Computed values

Q: What does r²SCAN shifted to the HSE06 gap+SOC give for Rb3Bi5Cu2S10 in Pnnm?
A: The refractive index at long wavelengths is 3.03, the electronic permittivity is 9.19, the refractive index at 589 nm is 3.73, the birefringence at long wavelengths is 0.223, the birefringence at 589 nm is 0.382 and the onset of direct absorption at 1 per μm is 1.15 eV.

Q: What does r²SCAN+U+rVV10 shifted to the HSE06 gap give for Rb2HgMnCl6 in No. 225?
A: The refractive index at long wavelengths is 1.86, the electronic permittivity is 3.47, the refractive index at 589 nm is 1.94, the onset of direct absorption at 1 per μm is 3.02 eV, the calculated onset above band gap is 1.29 eV and the onset of direct absorption at 10 per μm is 3.50 eV.

Q: What does r²SCAN+rVV10 shifted to the HSE06 gap give for Cs2BaNpSe4 in No. 10?
A: The refractive index at long wavelengths is 2.22, the electronic permittivity is 4.95, the refractive index at 589 nm is 2.45, the birefringence at long wavelengths is 0.169, the birefringence at 589 nm is 0.331 and the onset of direct absorption at 1 per μm is 1.97 eV.

Q: What does r²SCAN shifted to the HSE06 gap give for Na4SmDy3S8 in No. 166?
A: The refractive index at long wavelengths is 2.22, the electronic permittivity is 4.95, the refractive index at 589 nm is 2.33, the birefringence at long wavelengths is 0.118, the birefringence at 589 nm is 0.147 and the Abbe number is 15.

Task: estimate the r²SCAN shifted to the HSE06 gap result for K2PdF4 in No. 12.
Answer: refractive index at long wavelengths 1.53, electronic permittivity 2.33, refractive index at 589 nm 1.54, birefringence at long wavelengths 0.083, birefringence at 589 nm 0.089 and Abbe number 52

Task: estimate the r²SCAN+rVV10 shifted to the HSE06 gap result for alpha-MgCl2.
Answer: refractive index at long wavelengths 1.71, electronic permittivity 2.92, refractive index at 589 nm 1.73, birefringence at long wavelengths 0.023, birefringence at 589 nm 0.024 and Abbe number 53
When it is measured, the refractive index is 1.6.

Task: estimate the r²SCAN+U+rVV10 shifted to the HSE06 gap result for Rb2CaMnI6 in R-3.
Answer: refractive index at long wavelengths 1.93, electronic permittivity 3.72, refractive index at 589 nm 1.99, birefringence at long wavelengths 0.010, birefringence at 589 nm 0.010 and Abbe number 21

Task: estimate the r²SCAN+rVV10 shifted to the HSE06 gap result for W3MoSe4S4 in No. 187.
Answer: refractive index at long wavelengths 3.47, electronic permittivity 12.1, refractive index at 589 nm 4.25, birefringence at long wavelengths 0.726, birefringence at 589 nm 1.403 and onset of direct absorption at 1 per μm 1.83 eV